First-principles data

clean Pt(111), ordered monolayer of the sulfonic acid C8H18O3S (R-SO3H → RSO3* + ½ H2, R = octyl), 5 molecules per square nanometre, with 1 in the computational cell
functional: BEEF-vdW on rev-vdW-DF2 geometries
remark: this kind of calculation missed its lab check; such changes were mostly too negative; includes a rearrangement of the surface
work-function modification Δϕ due to the coating: -2.23 eV